DFT results

Formula	System	Method	Remark	Result
free-standing (010) slab of antipolar orthorhombic (Pbca) HfO2 with 4 cation layers	10.0 x 5.2 x 5.0 Å reference cell for hkl, uncovered surfaces	LDA on r2SCAN+rVV10 geometries	not checked against measurements; it may have no barrier to the lower form; only metastable	specific surface energy (mean of both faces) 2.00 J m⁻²; relative energy ΔE referenced to monoclinic P21/c bulk 811.9 meV per cation; absolute electrostatic potential energy difference between the vacuum regions on either side of the slab 0.00 eV
free-standing Hf0.5Zr0.5O2 slab (parent phase: polar orthorhombic Pca21, orientation: (110), cation layers: 8)	polar axis c, Hf and Zr in alternate planes, in-plane lattice relaxed, with areas as cut, bare	HSE06 on r2SCAN+rVV10 geometries	not checked against measurements	specific surface energy (mean of both faces) 1.57 J m⁻²; relative energy ΔE referenced to monoclinic P21/c bulk 518.1 meV per cation; bulk energy of the parent phase with respect to monoclinic P21/c bulk 67.1 meV per cation; absolute electrostatic potential energy difference between the vacuum regions on either side of the slab 0.01 eV
a free-standing (-111) film of 5 cation layers cut from monoclinic (P21/c) ZrO2	with 2 × (O replaced by NH) on each face per 44 Å² cell	r2SCAN+rVV10	not checked against measurements	specific surface energy (mean of both faces, relative to the crystal and free NH3 and H2O at 0 K) 2.08 J m⁻²; excess energy over the bulk monoclinic (P21/c) polymorph and free NH3 and H2O molecules at 0 K 577.1 meV per cation; E_sub per O replaced by NH (referenced to the clean slab, NH3 consumed, H2O formed, negative if favored) 0.998 eV